Simulation summary

| Crystal | Space group | Case | Method | Remark | Result |
|---|---|---|---|---|---|
| non-crystalline In–Ga–Zn oxide with [In]:[Ga]:[Zn] = 4:2:3 | - | In atom (bonded to 5 O; 3.65 Å from the defect) at an O vacancy (charge 0; the missing O was bonded to 2 In, 1 Ga and 1 Zn; nearest metals In at 1.7 Å, Zn at 1.9 Å, In at 2.5 Å, Ga at 2.6 Å and Zn at 3.5 Å) | LAK on r2SCAN geometries | such values missed their lab check, which had only other elements; a learned potential made the glass; it may ionize in a larger cell | nuclear quadrupole interaction constant C_Q(¹¹⁵In) -209 MHz |
| monoclinic HfO2(001) hydroxylated to 7.6 bridged OH groups/nm² | - | Cl atom (in Cl3Hf; bonded to Hf; one of 2 alike) of the adsorbed product of the step O-H* + HfCl4 → O-HfCl3* + HCl, coverage 0.95 per nm² | PBEsol ΔSCF on r2SCAN+rVV10 geometries | not checked against measurements; the product may have lower forms | Cl 2p3/2 binding energy shift relative to Cl bonded to Hf in gas-phase HfCl4 -2.78 eV |
| gaseous Fe(C4H6)(CO)2 | - | name: (butadiene)dicarbonyliron | ωB97M-V//ωB97X-D3(BJ) | a ground state's spin is unsure | change in cation energy upon geometry optimization from the neutral structure -0.76 eV |
| C | Fd-3m, No. 227 | single vacancy (VC), net spin 3 μB at charge -1 and 2 μB at charge -2 | DD-r2SCAN | - | configuration-coordinate difference ΔQ between the q = -1 and q = -2 equilibrium geometries 0.36 amu^½ Å; peak atomic displacement for the -1/-2 charge-state pair 0.03 angstrom |
| pair of neutral Ir and Bi atoms in vacuum | - | lowest electronic state found | scalar-relativistic r2SCAN | - | highest occupied molecular orbital energy at a separation of 1 Å -5.46 eV; highest occupied molecular orbital energy at a separation of 1.1 Å -5.51 eV; highest occupied molecular orbital energy at a separation of 1.2 Å -5.08 eV; highest occupied molecular orbital energy at a separation of 1.3 Å -4.66 eV; highest occupied molecular orbital energy at a separation of 1.4 Å -4.20 eV; highest occupied molecular orbital energy at a separation of 1.5 Å -4.37 eV |
| SiCl2F* → SiCl2* + F* on C49 TiSi2(021) (Si-terminated, a < c < b setting) | - | - | optB88-vdW//rev-vdW-DF2 | not checked against measurements | reaction energy at infinite separation of the adsorbed species 0.04 eV |
| the gas-phase dissociative ionization e⁻ + B(allyl)Cl2 → BCl2 + allyl⁺ + 2 e⁻ | - | - | B2GP-PLYP-D3(BJ)//ωB97X-D3(BJ) | not checked against measurements | thermochemical threshold at 0 K 11.74 eV |
| gas-phase DEA reaction WOS + e⁻ → WS + O⁻ | - | - | CCSD(T)//ωB97X-D3(BJ) | not checked against measurements; some of this molecule's thresholds have a large triples correction; a ground state's spin is unsure | thermochemical threshold at 0 K 5.56 eV |
| Si vacancy near the interface of HfO2/SiO2 on Si0.75Ge0.25(001) strained to Si | - | 1.7 Å into the Si0.75Ge0.25 from interface 1, the upper (001) face of Si0.75Ge0.25 against SiO2, at a site bonded to 1 Ge + 3 Si | HSE06 | one site in one model; this method missed its lab check | a_iso (29Si, atom with the most spin, q = +1) -273.6 MHz |
| a single Ru adatom on Rh(111) | - | - | transition-state theory on r2SCAN+rVV10 with PBEsol's prefactor | this method missed its lab check on barriers; functionals disagree on its spin; the slab's magnetism may be an artefact; only a scale, as the barrier is under 3 kT | Γ_hop per path in the easiest direction at 400 °C 2.4e+11 s⁻¹ |
| Li2AgGe | R-3m | r2SCAN structure | PBEsol + Boltzmann transport with a constant mean free path | the same calculation in r2SCAN missed its lab check; so anisotropic that a polycrystal's value can lie far from the mean | initial slope dρ_H/dB of the ordinary Hall resistivity for B ∥ a at 295 K (negative if electron-like) 3.89 ×10⁻¹⁰ m³/C; ordinary Hall resistivity per unit field ρH/B at 295 K for weak B along c (negative for electron-like conduction) 3.63 ×10⁻¹⁰ m³/C; orientation-averaged normal Hall coefficient at 295 K (low field, negative for n-type conduction) 3.81 ×10⁻¹⁰ m³/C |
| Sc-doped wurtzite GaN with Sc on 25% of cation sites | - | (0001) film at -2% biaxial strain, one quasi-random Ga36Sc12N48 cell, single domain | r2SCAN+rVV10 | not checked against measurements | stiffness tensor element c11 322 GPa; stiffness tensor element c12 161 GPa; stiffness tensor element c13 129 GPa; stiffness tensor element c33 316 GPa; stiffness tensor element c44 71 GPa |
| Pd2Si | P-62m | free-standing 0.79 nm diameter [0001] nanowire, 12 atoms per repeat, as Pd8Si4, 300 K, current along the wire | PBEsol on rescaled r2SCAN geometries | not checked against measurements; very sensitive to the Fermi level | ballistic conductance Gb 2.89 G₀; Sharvin conductance per unit area 0.468 ×10¹⁵ S/m²; ballistic conductance per unit area relative to bulk 0.980; conductivity ratio σ/σ_bulk assuming equal, constant relaxation times 0.434 |
| Zn-Ta co-doped wurtzite AlN with 33.3% Zn and 16.7% Ta on the cation sites | - | stress-free, one quasi-random Al24Zn16Ta8N48 cell | LDA | the same calculation in HSE06 missed its lab check | computed VBM–CBM gap (counting any defect levels) 1.16 eV |
| one Re atom on free-standing monolayer 1H-MoS2 with one S vacancy in the upper face | - | at the transition state for passing through | r2SCAN+rVV10 | - | atom height above the monolayer mid-plane -0.23 angstrom; Bader effective charge of Re, positive for electron loss 0.55 e; Re magnetic moment (Hirshfeld) 0.03 μ_B; total magnetization 1 μ_B; nearest-neighbor Re–Mo distance 2.28 angstrom; nearest-neighbor Re–S distance 2.30 angstrom |
| BaNiSn3 | I4mm, No. 107 | r2SCAN structure | r2SCAN + Boltzmann transport with a constant mean free path | not checked against measurements | orbital contribution to the transverse MR ratio (3-axis avg., B·λ = 100 T·nm) 2.3 %; orbital contribution to the transverse MR ratio (3-axis avg., B·λ = 1000 T·nm) 51 %; longitudinal orbital MR ratio [ρ(B) − ρ(0)]/ρ(0) at Bℓ = 100 T nm, three-axis mean 1.5 %; longitudinal orbital MR ratio [ρ(B) − ρ(0)]/ρ(0) at Bℓ = 1000 T nm, three-axis mean 22 % |